Computed values

p(2×2) asymmetric-dimer model of clean Si(100), one impact of a neutral 50 eV Ar atom, normally incident on a substrate at 0 K, aimed 0.1 Å off the outermost silicon atom, along a line 0.10 Å from top-layer silicon and 1.82 Å from silicon 1.4 Å beneath the top, depths from the outermost substrate atom, negative on the vacuum side; r2SCAN molecular dynamics (remark: one trajectory, not a mean); depth z of the projectile 33.1 fs into the simulation -0.56 Å; depth z of the projectile 65.4 fs into the simulation -0.04 Å; depth z of the projectile 148.3 fs into the simulation 0.52 Å; depth z of the projectile 226.3 fs into the simulation 0.09 Å; depth z of the projectile 283.3 fs into the simulation -0.99 Å; depth z of the projectile 337.3 fs into the simulation -2.17 Å
bare W(100), one impact of a neutral 25 eV He atom, incident along the normal, on a line that passes 0.70 Å from W at the top and 1.64 Å from W 1.5 Å below the top, slab at 0 K, depths below the host's highest atom, negative above it; r2SCAN molecular dynamics (remark: one trajectory, not a mean); depth z of the projectile 10.8 fs into the simulation -0.55 Å; depth z of the projectile 12.8 fs into the simulation -0.49 Å; depth z of the projectile 19 fs into the simulation -0.53 Å; depth z of the projectile 25 fs into the simulation -0.88 Å; depth z of the projectile 31.1 fs into the simulation -1.82 Å; depth z of the projectile 36.9 fs into the simulation -3.15 Å
clean Pt(111), one impact of a neutral 6.8 eV Xe atom, projectile launched 45° from the normal, aimed to miss one top-layer platinum atom by 1.69 Å and another by 0.41 Å, 0 K substrate, depths taken from the highest host atom, negative above it; r2SCAN molecular dynamics (remark: one trajectory, not a mean); depth z of the projectile 109.1 fs into the simulation -2.05 Å; depth z of the projectile 135.6 fs into the simulation -2.03 Å; depth z of the projectile 187.1 fs into the simulation -2.45 Å; depth z of the projectile 236.4 fs into the simulation -3.09 Å; depth z of the projectile 285.7 fs into the simulation -3.76 Å; depth z of the projectile 335.2 fs into the simulation -4.41 Å
graphite (0001), one impact of a neutral 5 eV Ar atom, projectile launched 60° from the normal, aimed to miss one top-layer carbon atom by 1.80 Å and another by 0.95 Å, 0 K substrate, depths taken from the highest host atom, negative above it; r2SCAN molecular dynamics (remark: one trajectory, not a mean); depth z of the projectile 1.3 fs into the simulation -3.44 Å; depth z of the projectile 15.6 fs into the simulation -3.09 Å; depth z of the projectile 28.6 fs into the simulation -2.78 Å; depth z of the projectile 41.6 fs into the simulation -2.51 Å; depth z of the projectile 54.6 fs into the simulation -2.32 Å; depth z of the projectile 57.2 fs into the simulation -2.30 Å